Calculated properties

Crystal  Space group  Case  Method  Remark  Result
Ta4N5  I4/m  crystal structure from r2SCAN  HSE06  -  mean Fermi velocity v_F 10.5 ×10⁵ m/s
unimolecular decomposition GeH2F⁻ → F⁻ + GeH2 in vacuum  -  -  ωB97M-V//ωB97X-D3(BJ)  not checked against measurements  ΔE_diss(0 K) 2.86 eV
HfO2/SiO2/Si(001) structure with nitridation of the SiO2 layer  -  Si atom (bonded to 1 O at 1.71 Å and 2 Si at 2.45 Å; 0.0 Å from the defect's centre; at the Si/SiO2 interface at the channel's lower face) at a Si dangling bond (backed by two Si and one O) (charge -1; at the Si/SiO2 interface at the channel's lower face) in a stack  r²SCAN ΔSCF on HSE06 geometries  atoms' shifts narrowly missed their lab check; one small model of the interface; the frozen core made Si's shifts 12% too large in test molecules  binding-energy shift of the Si 2p photoemission line from its mean position in the defect-free Si interior -0.35 eV
interstitial Ru in amorphous Hf2Si2O5N2  -  charge +4, Fermi level at the gap centre, ⟨lowest-energy site⟩ averaged over the simulation cells  r2SCAN  not checked against measurements; a learned potential made the glass  solution energy referenced to bulk Ru 5.79 eV; E_sol vs. isolated Ru atom -0.48 eV
the product complex of the gas-phase silylation MoO2F2 + SiH2Cl2 → MoO2(SiHCl2)F + HF  -  singlet  PW6B95-D3(BJ)//ωB97X-D3(BJ)  not checked against measurements  relative enthalpy at 298 K (vs. separated reactants) 80.0 kJ mol⁻¹
a 5-atom Pd cluster on Co(0001)  -  unreacted with the surface  RPBE  the same calculation in r2SCAN+rVV10 missed its lab check; a larger cell may hold a lower, longer shape  energy of the heaped or upright form less the flat-lying form 0.88 eV
AlN(0001) with three NH2 and one NH3 per four surface Al atoms  -  reaction NH2* + Hacac → acac* + NH3 (Hacac = acetylacetone (enol)), cell footprint 1.00 nm², gas pressure set to 10 Pa  transition-state theory on rev-vdW-DF2//r²SCAN+rVV10  this method missed its lab check on sticking probabilities; an upper limit; from a constrained structure, not a true saddle; the polar slab has an unscreened field; with estimated vibrations  log10(r_net / s⁻¹) per site at 150 °C, competing reactions neglected -41.0; log10(r_net / s⁻¹) per site at 250 °C, competing reactions neglected -33.2; log10(r_net / s⁻¹) per site at 350 °C, competing reactions neglected -27.8; log10(r_net / s⁻¹) per site at 450 °C, competing reactions neglected -23.9
amorphous In-Ga oxide (In:Ga = 3:1)  -  O atom (bonded to 3 In and 1 Ga; 2.79 Å from the defect) at an O vacancy holding one H (charge +1; as H on metal; the missing O was bonded to 4 In; nearest metals In at 2.1 Å, In at 2.2 Å, In at 2.3 Å, In at 3.0 Å and Ga at 3.3 Å)  r2SCAN  not checked against measurements; a learned potential made the glass; without the cell's charged background, about 0.2 eV higher per unit of positive charge; with the core hole its sign may differ  ΔE_B(O 1s, initial state) with respect to the pristine-film O average 0.29 eV; change in the atom's initial-state O 1s binding energy on introducing the defect 0.07 eV
amorphous mixed oxide of indium, gallium and zinc in the atomic proportions 3:1:2  -  In atom (neighbours O at 2.12, 2.17, 2.18, 2.22, 2.29 and 2.56 Å; nearest metal Zn at 3.09 Å; 3.07 Å from the defect) at interstitial H (charge 0; as H on metal; nearest metals In at 2.4 Å, Zn at 2.7 Å, Zn at 2.8 Å, Zn at 3.0 Å and In at 3.1 Å)  r2SCAN  a learned potential made the glass; the structure isn't a minimum in HSE06; this form is never the stable one in HSE06  s-like net spin within the atom's PAW radius -0.001 electrons; atomic p spin population (PAW sphere) -0.001 electrons; on-site d spin population (PAW sphere) 0.000 electrons
a-SiO2 (4.1 OH/nm²)  -  reaction O-H* + HfCpCl3 → O-Hf(C5H5)Cl2* + HCl (HfCpCl3 = trichloro(cyclopentadienyl)hafnium) at a full inhibitor layer of (dimethylamino)trimethylsilane (bound by SiMe3(NMe2) + H* → SiC3H9* + C2H7N; 2.8 per nm²), cell footprint 1.45 nm², gas pressure set to 10 Pa  transition-state theory on ωB97M-V//r²SCAN+rVV10  not checked against measurements; one patch of a glass that a learned potential made; the slab has a lower form; with estimated vibrations  log10(r_net / s⁻¹) per site at 150 °C, competing reactions neglected -18.3; log10(r_net / s⁻¹) per site at 250 °C, competing reactions neglected -15.3; log10(r_net / s⁻¹) per site at 350 °C, competing reactions neglected -13.2
amorphous In-Ga-Zn oxide (In:Ga:Zn = 1:1:2)  -  Zn atom (bonded to 4 O; to 5 O without the defect; 2.42 Å from the defect) at interstitial H (charge -1; as a hydroxyl; nearest metals Zn at 2.4 Å, Zn at 2.4 Å, Zn at 2.5 Å, Ga at 2.8 Å and In at 3.0 Å)  r2SCAN  such values missed their lab check; a learned potential made the glass; it may ionize in a larger cell; metals trap two of the electrons, and in HSE06 such forms are almost never as stable as charge +1  ⁶⁷Zn quadrupole coupling C_Q (eQV_zz/h) 20.2 MHz; quadrupolar asymmetry parameter η_Q 0.40
low-density non-crystalline InGaZnO4 (mass density 5.24 g/cm³)  -  Ga atom (neighbours O at 1.80, 1.85, 1.86 and 1.87 Å; nearest metal Zn at 2.98 Å; 2.5 Å from the defect) at interstitial H (charge +1; as a hydroxyl; nearest metals Ga at 2.4 Å, Ga at 2.5 Å, Zn at 2.9 Å, Zn at 3.1 Å and Ga at 3.2 Å)  r²SCAN ΔSCF  not checked against measurements; a learned potential made the glass; without the cell's charged background, about 0.2 eV higher per unit of positive charge  XPS chemical shift ΔE_b of the Ga 2p level relative to its mean in the defect-free film 0.13 eV
rutile-type TiO2–HfO2 superlattice with (001) interfaces  -  7 and 1 cation planes in turn, stress-free, space group Pmna, the ideal rutile cell's axes a ≤ b, single domain at 0 K and fixed strain  r²SCAN+rVV10 with PBEsol's Born charges and ε∞  this method missed its lab check; undoped rutile TiO2 comes out much too soft  directionally averaged static relative permittivity ε_r 188; static permittivity ε_⊥ perpendicular to the layers 259; ε_a(0) 152; zero-frequency dielectric constant for E ∥ b 152; ε_c(0) 259
amorphous Ga-Zn oxide (Ga:Zn = 2:1)  -  Ga atom (neighbours O at 1.84, 1.90 and 1.91 Å; nearest metal Ga at 2.82 Å; 1.92 Å from the defect) with the most spin in its sphere at an O vacancy holding one H (charge 0; as H on metal; the missing O was bonded to 3 Ga; nearest metals Ga at 1.7 Å, Ga at 1.9 Å, Ga at 2.2 Å, Zn at 3.1 Å and Ga at 3.1 Å)  LAK on r²SCAN geometries  not checked against measurements; a learned potential made the glass; the isotropic part lacks core polarization; this form is never the stable one in HSE06  Fermi contact term of the ⁶⁹Ga nucleus 2590 MHz; principal ⁶⁹Ga hyperfine coupling constant of smallest magnitude 2516 MHz; ⁶⁹Ga HFC tensor principal value of intermediate magnitude 2517 MHz; gallium-69 principal hyperfine parameter A of largest magnitude 2735 MHz
NH2/OH/NH-terminated amorphous Si2N2O (1.7, 3.4 and 3.4 groups/nm², respectively)  -  band of the Si-O stretch of OH bonded to Si (the lower in wavenumber of 2 such; 2 modes per cell), supercell cross-section 1.2 nm²  rev-vdW-DF2  not checked against measurements; one small patch, and a learned potential made the glass  integrated IR absorption intensity per cell, polarised along the surface normal 0.9 km/mol
Pt4 cluster adsorbed on clean MgO(100)  -  lowest-energy structure found, unreacted with the surface  rev-vdW-DF2  the same calculation in r2SCAN+rVV10 missed its lab check  per-atom dissociation energy of the supported cluster into isolated adatoms 1.15 eV; single-atom removal energy, referenced to an isolated adatom on the surface 1.78 eV; E_form per atom (vs. bulk metal) 2.10 eV; ΔE of fission into supported clusters of size 2 and 2 2.95 eV
pair of neutral Cu and Ta atoms in vacuum  -  most stable electronic state found, E = 0 for the dissociated atoms  scalar-relativistic r²SCAN  not checked against measurements  V(r = 0.35 Å) 7516.6 eV; V(r = 0.4 Å) 5054.1 eV; V(r = 0.45 Å) 3520.8 eV; V(r = 0.5 Å) 2520.9 eV; V(r = 0.6 Å) 1346.3 eV; V(r = 0.7 Å) 727.5 eV
amorphous mixed oxide of indium, gallium and zinc in the atomic proportions 2:1:2  -  O atom (bonded to 1 In, 1 Ga and 1 Zn at 1.83 to 2.14 Å), defect-free, melt-quenched sample 2  r2SCAN  such values missed their lab check; a learned potential made the glass  NQCC C_Q for ¹⁷O -3.37 MHz; quadrupolar asymmetry parameter η_Q 0.77
Al(Me-amd)(C2H5)2 on NiAl(110), mixed Al/Ni termination  -  Me-amd: N,N'-dimethylacetamidinate  detailed balance with unit sticking on optB88-vdW//rev-vdW-DF2  the same calculation in rev-vdW-DF2 missed its lab check on binding energies  log10 k_des (s⁻¹) at 200 °C 5.8; log10 k_des (s⁻¹) at 300 °C 8.5; log10 k_des (s⁻¹) at 400 °C 10.4
GaF3(01-12) at its fivefold site  -  reaction Ga* + F* + C2H6(g) → Ga(C2H5)* + HF(g) at a top Ga atom (originally bonded to 5 F), 2.01 nm^2 surface supercell  ωB97M-V//r²SCAN+rVV10  not checked against measurements; a state may be metastable  energy change on ligand uptake 1.37 eV
reaction (Cp)* → cyclo[CCHCHCHCH]* + H* on Si-terminated IrSi(011) (axes b < a < c)  -  -  rev-vdW-DF2  this method missed its lab check  activation barrier relative to the adsorbed reactant 0.99 eV
gas-phase dissociation ZnMe(SMe) → Zn(SMe) + CH3  -  -  ωB97M-V//ωB97X-D3(BJ)  not checked against measurements  bond dissociation energy at 0 K 3.13 eV
pristine W(110)  -  HfCl4 adsorbed on a full inhibitor layer of acetic acid (bound by AcOH → C2H3O2* + ½ H2; 7.4 per nm²), less one molecule per cell,, cell footprint 1.48 nm², gas pressure set to 10 Pa  transition-state theory on r²SCAN+rVV10  not checked against measurements; a better pose may have been missed; with estimated vibrations  lg θ_eq for molecular adsorption at 250 °C, with no reactions considered -9.9
hydroxylated (-111) face of monoclinic-phase ZrO2 bearing 4.5 bridging OH groups per square nanometer  -  O atom (in C2F3O2; bonded to C; accepting 2 H bonds from O) of reacted CF3COOH (split into C2F3O2 (on Zr) and H (on O)), adsorbed at a surface density of 0.75 × 10¹⁴ per cm²  r²SCAN ΔSCF on r²SCAN+rVV10 geometries  its lab check passed, but had no case like this; other products may be lower  O 1s core ionization energy (relative to the vacuum level of the surface with no adsorbate, calibrated using one experimental peak) 537.11 eV; O 1s CLS relative to the substrate component 2.45 eV; O 1s initial-state shift vs. the substrate line 1.11 eV; ΔBE_final(O 1s) vs. substrate peak 1.34 eV
the reaction Al(CH3)3(g) + RuO4(g) + 9/2 H2(g) → RuAl(s) + C2H6(g) + CH4(g) + 4 H2O(g)  -  -  ωB97M(2) with measured sublimation enthalpies and rev-vdW-DF2's formation energy of the solid  the same calculation in ωB97M-V missed its lab check  298 K reaction enthalpy -9.60 eV
monoclinic HfO2  -  Mn_Hf, charge +2, spin 5/2, about C1 symmetry, nucleus: O with 1 Mn at 2.01 Å and 3 Hf at 2.21 to 2.58 Å, 2.01 Å from the atom with the most spin  DD-PBE0 on HSE06 geometries  -  isotropic hyperfine parameter a for ¹⁷O -3.23 MHz; oxygen-17 anisotropic hyperfine constant b, defined by A∥ = a + 2b -3.54 MHz; ¹⁷O quadrupole coupling constant -2.98 MHz; Voronoi atomic spin population ρ 0.095 electrons
threefold-coordinated Ge atom with one dangling bond and three Ge neighbours, near the interface between HfO2 and Ge(001)  -  distance from interface 1 0.4 Å, within Ge, upper (001) face adjoining HfO2  TASK  one site in one model; a nearby site is lower; a lower state of another sort isn't counted; the same calculation in HSE06 failed its lab check on Si and SiC  effective U for charge state 0 0.42 eV
SiGe (F-43m) with B on 1.56% of the Si sites (3.7×10²⁰ cm⁻³)  -  ordered alloy, periodic array of neutral dopants, at the undoped r2SCAN lattice, no spin-orbit coupling  TASK on r²SCAN geometries  not checked against measurements  VBM shift upon doping, with host-core alignment 0.047 eV; valence-band-edge spectral weight after doping 99 %; atom-projected weight of B at the valence band edge E_V 1.0 %; dopant-induced CB edge shift (host-core reference) 0.033 eV; Bloch character retained by the conduction band edge 100 %; CBM weight on B 0.4 %
Si(111) with one H bonded to every outermost Si atom  -  etch step (*Si)3SiF + HF(g) → (*Si)2SiF2 + *SiH (HF breaking the Si-Si back bond), 1.15 nm^2 surface supercell  transition-state theory on RPBE//r²SCAN+rVV10  r2SCAN+rVV10 missed its lab check on barriers  log10 of the rate per vacant site in s⁻¹ for barrier crossing from the gas phase, 1 Torr and 25 °C -27.5; log10 of the rate per vacant site in s⁻¹ for barrier crossing from the gas phase, 1 Torr and 250 °C -14.4; log10 of the rate per vacant site in s⁻¹ for barrier crossing from the gas phase, 1 Torr and 600 °C -7.4
gas-phase dissociative electron attachment e⁻ + SnCl3(StBu) → SnCl3 + StBu⁻  -  -  B2GP-PLYP-D3(BJ)//ωB97X-D3(BJ)  not checked against measurements  minimum energy thermochemically required for the reaction at 0 K 0.91 eV
one Zn atom on unsupported monolayer h-BN with a four-atom pore (one B and its three neighbours missing)  -  initial adsorption site, periodic layer of 68 atoms per supercell  r²SCAN+rVV10  -  HOMO energy relative to the vacuum level on the atom's side -5.47 eV; E_LUMO vs. vacuum level on the side with the atom -2.41 eV
(CH3)3CN* → CH3C(CH2)(CH3)N* + H* on Si-terminated tetragonal MoSi2(112) with 16.9 preadsorbed Si atoms/nm²  -  cell cross-section 1.24 nm^2  RPBE//rev-vdW-DF2  the layer has a lower arrangement that the search missed; the surface itself rearranges; counts from the reactant's rearranged layer  ΔΔE_TS (covered − clean, each vs. gas phase) 0.08 eV